Simulation summary

Within r2SCAN + SOC, BiCa3Sb (space group Pmmn) (remark: The undoped crystal's own electrons and holes change the coefficient by 10 μV/K or more up to 10¹⁸ per cm³ at 600 K and up to 10¹⁹ at 900 K, and the second set's often at heavier doping and lower temperature too. Those values hang on the gap, and on giving electrons and holes the same relaxation time. r2SCAN usually makes a gap too narrow. HSE06 gives these bands a gap of 0.82 eV) is found to have a thermopower S (undoped, a direction, 600 K) of -223 uV/K, a thermopower S (undoped, a direction, 900 K) of -209 uV/K, a Seebeck coefficient Sb of the undoped material at 600 K of 641 uV/K, a Seebeck coefficient Sb of the undoped material at 900 K of 456 uV/K, a Seebeck coefficient Sc of the undoped material at 600 K of -432 uV/K and a Seebeck coefficient Sc of the undoped material at 900 K of -383 uV/K.
Sr3Al2Si2 (space group Immm) was studied in HSE06 + SOC, where its thermopower S (undoped, a direction, 300 K) equals -9 uV/K, its thermopower S (undoped, a direction, 600 K) equals -18 uV/K, its thermopower S (undoped, a direction, 900 K) equals -24 uV/K, its Seebeck coefficient Sb of the undoped material at 300 K equals 9 uV/K, its Seebeck coefficient Sb of the undoped material at 600 K equals 14 uV/K and its Seebeck coefficient Sb of the undoped material at 900 K equals 17 uV/K.
AgBiCa (space group P63/mmc) was studied in r2SCAN + SOC (remark: The undoped crystal's own electrons and holes change the coefficient by 10 μV/K or more up to 10²⁰ per cm³ at 300 K, up to 10²⁰ at 600 K and up to 10²⁰ at 900 K, and the second set's often at heavier doping and lower temperature too. Those values, of which some even have their sign reversed, hang on the overlap, and on giving electrons and holes the same relaxation time. r2SCAN can close a real gap. HSE06 gives these bands no gap), where its thermopower S (undoped, T = 300 K) equals -39 uV/K, its thermopower S (undoped, T = 600 K) equals -60 uV/K and its thermopower S (undoped, T = 900 K) equals -72 uV/K.
Within r2SCAN + SOC, alpha-Li3N is found to have a thermopower S (undoped, T = 900 K) of -556 uV/K.